PBEsol on r2SCAN+rVV10 geometries run on a free-standing (001) film of 6 cation layers cut from anatase (I41/amd) TiO2, at -2% biaxial strain, bare (remark: not checked against measurements) finished: surface energy (mean of both faces, relative to the equally strained crystal) = 1.02 J/m2, magnitude of the difference between its faces' vacuum levels = 0.00 eV
r2SCAN+rVV10 run on initially bare TiN(111), ending in Ti, after replacing 6.5 N per nm² by 3 Cl each, reaction N(surface) + 3 HCl(g) → 3 Cl(surface) + NH3(g), 0.93 nm² cell (remark: not checked against measurements; a rebuilt layer, which a real surface needn't reach; r2SCAN+rVV10's magnetism here may be an artefact; the slab may be too thin) finished: mean reaction energy (from zero up to this coverage) = -2.86 eV, mean reaction energy (from 3.2 per nm² up to this coverage) = 0.13 eV
DFT (r2SCAN) run on intergranular self-diffusion of ruthenium along the (11-24)[1-100] symmetrical tilt boundary in its hcp phase (remark: this method missed its lab check) finished: activation energy including any defect formation (along [1-100]) = 3.19 eV, activation energy including any defect formation (along [22-4-3]) = 2.76 eV, activation energy in the easiest direction minus the bulk's = -2.51 eV
r2SCAN on r2SCAN+rVV10 geometries run on amorphous Si46N32C26H28 (SiCN:H, [H] = 21 at.%), reaction Si-H + HF → Si-F + H2 of one molecule with one Si-H bond, attack at Si bearing 1 H, 1 N and 2 C, leaving H attached to 1 Si, at one 1.49 Å bond selected for a low-energy TS (remark: barely checked against measurements; the glass is a bond-switching model; other bonds change too; this glass's gap and easiest reactions may be those of defects; probably about 0.2 eV too low, to judge by coupled cluster on molecules; the highest of 2 saddles; a higher saddle may lie on the way) finished: transition-state energy (relative to the free gas and the empty glass) = 0.42 eV, activation barrier (from the molecule's lowest state beside the bond) = 0.73 eV
transition-state theory on ωB97M-V//r2SCAN+rVV10 run on Si(111), with one H on each top Si atom, etch step (*Si)GeH2Cl + HF(g) + H2O(g) → *SiH + GeH2ClF(g) + H2O(g) (HF breaking the last Ge-Si back bond, with H2O as the proton's relay), 1.15 nm² cell (remark: r2SCAN+rVV10 missed its lab check on barriers) finished: log10 of the rate constant of crossing the barrier in s⁻¹ (from the adsorbed state, 25 °C) = -22.4, log10 of the rate constant of crossing the barrier in s⁻¹ (from the adsorbed state, 250 °C) = -8.1, log10 of the rate constant of crossing the barrier in s⁻¹ (from the adsorbed state, 600 °C) = -0.6
ωB97M(2)//ωB97M-V run on gas-phase reaction NiCl2 + H2 → NiHCl + HCl (remark: not checked against measurements; the saddle lies below the separated products; oxidative addition wasn't searched) finished: activation enthalpy at 298 K (one step, from separated reactants) = 114.3 kJ/mol
DFT (r2SCAN) run on Co at the Σ11 (113)[1-10] STGB of Rh (fcc), solute coverage 1.19 atoms/nm² (remark: this method missed its lab check) finished: segregation energy from its most stable site in bulk Rh (negative if bound) (most stable site) = -0.09 eV
DFT (r2SCAN) run on amorphous InGaZnO4 of low density (5.53 g/cm³), In atom (neighbours O at 2.07, 2.09, 2.13, 2.14 and 2.24 Å; nearest metal In at 3.01 Å; 5.65 Å from the defect) at an O vacancy (charge +1; the missing O was bonded to 3 In; nearest metals In at 1.9 Å, In at 2.0 Å, In at 2.6 Å, Ga at 2.9 Å and In at 3.1 Å) (remark: a learned potential made the glass; this form is never the stable one in HSE06) finished: net s spin on the atom (in its PAW sphere) = 0.001 electrons, net p spin on the atom (in its PAW sphere) = 0.000 electrons, net d spin on the atom (in its PAW sphere) = 0.001 electrons
hybrid DFT (HSE06) run on Fe-doped wurtzite GaN with Fe on 25% of cation sites, zero external stress, random alloy modelled by one Ga36Fe12N48 SQS (remark: not checked against measurements; an electronic state is unsure) finished: electromechanical coupling kt² = 1.7 %
rev-vdW-DF2 run on subsurface interstitial S under the Si-terminated CoSi2(111) surface, 2.0 S atoms/nm², most stable site 2.58 to 5.16 Å deep (remark: this method missed its lab check on pure metals; the thin clean slab is slightly more stable with its upper planes slid; metastable, as a structure with a displaced host atom lies over 1 eV lower) finished: absorption energy (S taken from gaseous H2S minus H2, negative if exothermic) = 3.02 eV, energy relative to S on the surface = 4.16 eV
r2SCAN on rescaled PBEsol geometries run on cobalt (P6_3/mmc, hexagonal) (remark: not checked against measurements) finished: bulk ballistic conductance per area at 300 K (along [0001]) = 1.37 ×10¹⁵ S/m²
optB88-vdW//rev-vdW-DF2 run on cyclo[CCHCHCHCHCH] adsorbed on Si-terminated C54-TiSi2(111) precovered with 18.4 Si per nm², supercell area of 1.36 nm² (remark: the same calculation in rev-vdW-DF2 missed its lab check on clean surfaces; the surface itself rearranges; the layer rearranges into a lower form than its reference; an adsorbed state may be short-lived; the layer is metastable) finished: formation energy (against CH4(g) and H2(g)) = 4.84 eV, change in adsorption energy from the clean surface (positive if weaker) = -1.19 eV
PBE0-D3(BJ) on r2SCAN+rVV10 geometries run on a-HfSiO4, reaction Hf-O + H2 → Hf-H + H-O of one molecule with one Hf-O bond, lowest obtained in a survey of bonds of the same type (remark: barely checked against measurements; a learned potential made the glass; probably about 0.2 eV too low, to judge by coupled cluster on molecules; the search is unsure in glasses with a metal; the attacked bond doesn't fully break) finished: transition-state energy (relative to the free gas and the empty glass) = 0.91 eV
DFT (PBEsol) run on Heusler InCu2Lu (Fm-3m, cubic) (remark: not checked against measurements) finished: electron-phonon coupling constant λ = 0.324, transport electron-phonon coupling constant λ_tr = 0.347, logarithmic average phonon energy ω_log = 10.9 meV
LAK on r2SCAN geometries run on amorphous phase of In-Ga-Zn-O with 5:1:6 cation stoichiometry, In atom (bonded to 5 O; to 6 O without the defect; 2.67 Å from the defect) at an O vacancy (charge +2; the missing O was bonded to 2 In and 2 Zn; nearest metals In at 2.5 Å, Zn at 2.6 Å, Zn at 2.6 Å, Zn at 2.6 Å and In at 2.7 Å) (remark: such values missed their lab check, which had only other elements; a learned potential made the glass) finished: quadrupole coupling C_Q of ¹¹⁵In = 282 MHz
optB88-vdW//rev-vdW-DF2 run on the reaction MoI* → Mo* + I* on Mo(321) (remark: this method puts whole depositions too far uphill) finished: reaction energy (each species adsorbed separately) = 0.09 eV
hybrid DFT (HSE06) run on α-quartz silica (P3_221, trigonal), V_Si, M_tot = 1 μ_B at q = -1, M_tot = 0 μ_B at q = -2, metastable state at q = -2 (remark: one charge is never the lowest (negative U)) finished: transition level above valence band (-1/-2) = 4.29 eV, transition level below conduction band (-1/-2) = 3.53 eV
ωB97X-D3(BJ) run on transition state of the gas-phase silylation MoCp(CO)2(NO) + SiH4 → Mo(SiH3)(CO)2(NO) + CpH, singlet PES finished: magnitude of the imaginary frequency = 199 cm-1, Mo-H distance (additional bond between the two reactants) = 2.05 Å, Mo-H Mayer bond order (additional bond between the two reactants) = 0.17, total Hirshfeld charge on the first reactant's atoms = 0.10 e, magnitude of the net spin population on the first reactant's atoms = 0.02
LAK on r2SCAN geometries run on amorphous phase of In-Ga-Zn-O with 5:1:3 cation stoichiometry, In atom (bonded to 5 O; to 6 O without the defect; 2.63 Å from the defect) at an O vacancy (charge +2; the missing O was bonded to 3 In; nearest metals In at 2.3 Å, In at 2.6 Å, In at 2.6 Å, Zn at 2.9 Å and In at 2.9 Å) (remark: such values missed their lab check, which had only other elements; a learned potential made the glass) finished: quadrupole coupling C_Q of ¹¹⁵In = 78 MHz
DFT (r2SCAN) run on zirconium (P6_3/mmc, hexagonal), cubic stacking band of 4 layers on (0001), for the two interfaces together (remark: rough) finished: expansion normal to the fault = 0.09 Å
ωB97M-V//ωB97X-D3(BJ) run on gas-phase fragmentation of CoHF⁺ to H⁺ and neutral CoF (remark: not checked against measurements; spin-contaminated; a ground state's spin is unsure) finished: dissociation energy at 0 K = 5.82 eV
CCSD(T)//ωB97X-D3(BJ) run on electron-impact dissociative attachment of CHF2CF2 gas forming C2HF3 and F⁻, parent molecule: 1,1,2,2-tetrafluoroethyl radical (remark: not checked against measurements) finished: thermochemical threshold energy at 0 K = -0.85 eV
HSE06+rVV10 on r2SCAN+rVV10 geometries run on single Au atom on free-standing monolayer 1H-MoS2 doped with O at both S sites of one column (remark: the same calculation in r2SCAN+rVV10 missed its lab check) finished: energy relative to the free atom (at the transition state for passing through) = 4.21 eV, energy relative to an adatom on the pristine sheet (at the transition state for passing through) = 5.01 eV
PBEsol ΔSCF on HSE06 geometries run on (0001) GaN capped with Al2SiO5, Al atom (bonded to 5 O at 1.75 to 2.06 Å; 4.5 Å into the amorphous Al2SiO5 from the interface at the Ga face (0001) of GaN) in a stack (remark: atoms' shifts narrowly missed their lab check; one small model of the interface; the frozen core made Al's shifts 12% off in test molecules) finished: core-level Al 2p binding-energy shift (relative to the mean line inside the amorphous Al2SiO5) = 0.32 eV, initial-state part of the Al 2p shift (relative to the mean line inside the amorphous Al2SiO5) = 0.31 eV, final-state (screening) part of the Al 2p shift (relative to the mean line inside the amorphous Al2SiO5) = 0.01 eV